First-principles data

| compound | system | method | remark | result |
|---|---|---|---|---|
| vacancy on an O site in a stack of amorphous Al2O3 with TiN(001) electrodes on both sides | amorphous Al2O3 region, 3.8 Å away from the last atomic plane of the electrode at interface 1, bonded to 3×Al, 8.6×10¹³ cm⁻² | LAK | one site in one model; unstable Bader basins | number of electrons the electrode gains from the defect, from Bader analysis 0.05 |
| the gas-phase dissociative ionization e⁻ + Si(NCO) → Si + NCO⁺ + 2 e⁻ | - | CCSD(T)//ωB97X-D3(BJ) | not checked against measurements | reaction threshold energy from thermochemistry at 0 K 16.31 eV |
| the aqueous cleavage of the Mo-O bond of MoO2(OH)-OMoO2OH (a cluster model of MoO3) by HF with H3O⁺ | 3 further explicit waters, etchant at 1 mol/L, its parts already together, a path on which the metal first binds the new group | r2SCAN-D4/SMD//B3LYP-D4 | this method missed its lab check; the change with temperature is unreliable; rough, as its top isn't a saddle; B3LYP-D4 and ωB97M-V disagree, so the saddle may be misplaced; the metal has fewer neighbors than in many solids, so may react far more easily than its film; the metal may hold too few waters; ωB97M-V's barriers on metals are below measured ones; forms with a further bridge, which can be much lower, were left out | log10 of the Eyring rate constant per bond (s⁻¹) at 80 °C and 1 M preassociated etchant 6.9 |
| gaseous SiCl3 | name: silicon trichloride | ωB97M-V//ωB97X-D3(BJ) | - | Cl 3p character of the excess-electron orbital in the relaxed anion 36 %; Si 3s character of the excess-electron orbital in the relaxed anion 33 %; Si 3p character of the excess-electron orbital in the relaxed anion 28 %; r_rms of the extra electron's orbital in the relaxed anion 2.0 angstrom |
| bare W(110) surface | reaction MoOCl4 → MoOCl3* + Cl* at a full inhibitor layer of butylphosphonic acid (bound by BuPO3H2 → PC4H10O3* + ½ H2; 5.4 per nm²), less one molecule per cell,, at a gas pressure of 10 Pa, in a 1.48 nm² simulation cell | transition-state theory on r2SCAN+rVV10 | not checked against measurements; each molecule is taken to wait as the bound ion; the adsorbed precursor is ionized, so this holds only at about one per cell; the inhibitors move aside, over an unknown barrier; the reference layer relaxed to a lower form; with estimated vibrations | Arrhenius activation energy referenced to the adsorbed state at 400 °C 0.70 eV; log10 of the prefactor of the reaction from the adsorbed state in s⁻¹ at 400 °C 11.8; log k (base 10, k in s⁻¹) for the surface reaction from the adsorbed state at 400 °C 6.6; log10 of the one-way (forward) rate per site in s⁻¹ at 400 °C, with no reverse reaction 4.1 |
| gas-phase reaction CH3CHNH → CH3CN + H2 | - | transition-state theory on ωB97M-V//PBE0-D3(BJ) with Lindemann falloff | this method missed its lab check on main-group rates | log10 k (s⁻¹) at 300 °C in 100 Pa N2 -22.0 |
| breaking of the Si–O bond by aqueous H3PO4 in a Si(NH2)(OH)2-OSiH3 cluster representing silicon oxynitride | associative attack at 1 molar etchant, with 3 more water molecules included explicitly | B3LYP-D4/C-PCM | this method missed its lab check; probably overstates the barrier, as another protonated group would leave first | increase in Gibbs energy at 25 °C across the pair of points setting the barrier in ωB97M-V 52.9 kJ mol⁻¹ |
| SrCp2 adsorbed on hydroxylated α-Al2O3(0001), with 15.3 bridging OH per nm² | undissociated, 0.73 molecules/nm² | HSE06-D3//r2SCAN+rVV10 | not checked against measurements | adsorption energy, defined as E(adsorbate/surface) − E(surface) − E(free adsorbate) -1.99 eV |
| electron-impact dissociative attachment of NiCl2(PH3) gas forming NiCl(PH3) and Cl⁻ | - | CCSD(T)//ωB97X-D3(BJ) | not checked against measurements | reaction threshold energy from thermochemistry at 0 K -0.77 eV |
| o-Hf0.5Zr0.5O2(100) on a-SiO2 | Zr atom (bonded to 7 O at 2.02 to 2.31 Å; 2.2 Å from the defect's centre; 6.3 Å into the orthorhombic Hf0.5Zr0.5O2 from the interface) at an O vacancy (charge +2; 5.7 Å into the orthorhombic Hf0.5Zr0.5O2 from the interface) in a stack | r2SCAN ΔSCF on HSE06 geometries | atoms' shifts narrowly missed their lab check; one small model of the interface; the alloy is an ordered stand-in; atoms move off their sites; the defect has rebonded away from its first site | Zr 3d core-level shift (CLS) referenced to the same atom in the defect-free cell 0.38 eV |
| benzene adsorbed on amorphous SiO2 with 4.1 Si-CH3 per nm² | undissociated, 0.69 molecules/nm² | r2SCAN+rVV10 | not checked against measurements; one small patch, and a learned potential made the glass | adsorption energy, defined as E(adsorbate/surface) − E(surface) − E(free adsorbate) -0.59 eV |
| amorphous SiBCN with 8% H (modelled as Si28B24N54C8H10) | reaction B-C + NH3 → B-NH2 + H-C of one molecule with one B-C bond, at the bond with the lowest transition state found | PBE0-D3(BJ) on r2SCAN+rVV10 geometries | barely checked against measurements; the glass is a bond-switching model; this glass's gap and easiest reactions may be those of defects; probably about 0.2 eV too low, to judge by coupled cluster on molecules | barrier to reaction from the molecule's energetically most favourable state beside the bond 1.05 eV |
| methyl-terminated OSG (SiCOH) with Me/Si ≈ 0.67 (Si27C18O45H54 cell) | reaction Si-O + CH3OH → Si-OCH3 + H-O of one molecule with one Si-O bond, one typical bond, r = 1.62 Å, θ(Si–O–Si) = 139°, nearest neighbors of attacked Si: 4 O, of leaving O: 2 Si | PBE0-D3(BJ) on r2SCAN+rVV10 geometries | the same calculation in r2SCAN+rVV10 missed its lab check on reaction energies; the glass is a bond-switching model | ΔE_rxn (vs. free molecule + empty glass, negative = favourable) 0.08 eV |
| amorphous oxide with a metal composition of In:Ga:Zn = 3:2:1 | O atom (bonded to 1 In, 2 Ga and 1 Zn; to 1 In and 2 Ga without the defect; 2.98 Å from the defect) at an O vacancy holding one H (charge +1; as H on metal; the missing O was bonded to 2 In and 1 Zn; nearest metals In at 1.9 Å, Zn at 2.3 Å, In at 2.6 Å, Ga at 2.9 Å and Ga at 3.3 Å) | HSE06 on r2SCAN geometries | such values missed their lab check; a learned potential made the glass; includes a lasting rearrangement of the glass | ¹⁷O QCC (C_Q) 2.41 MHz |
| gas-phase reaction Nb(OMe)5 + H2O → Nb(OH)(OMe)4 + MeOH | - | ωB97M-V//PBE0-D3(BJ) | not checked against measurements | ΔH_298K for the reaction 5.4 kJ mol⁻¹; reaction free energy at 298 K and 1 bar 3 kJ mol⁻¹; reaction free energy at 500 K and 1 bar 0.0 kJ mol⁻¹; reaction free energy at 700 K and 1 bar -3 kJ mol⁻¹ |
| gaseous CH3CH2CH2CH3 | N2 bath gas at 100 Pa, reactant at 10 Pa | unimolecular rate theory on r2SCAN-D4//PBE0-D3(BJ) | the same calculation in ωB97M-V missed its lab check on main-group rates; faster routes may be missing | log k upper limit (base 10, k in s⁻¹) for total one-step unimolecular decomposition at 100 °C -24.9; log k upper limit (base 10, k in s⁻¹) for total one-step unimolecular decomposition at 200 °C -15.3; log k upper limit (base 10, k in s⁻¹) for total one-step unimolecular decomposition at 300 °C -9.0; log k upper limit (base 10, k in s⁻¹) for total one-step unimolecular decomposition at 400 °C -4.7; T(k_tot,upper = 0.01 s⁻¹) for one-step unimolecular decomposition 490 °C |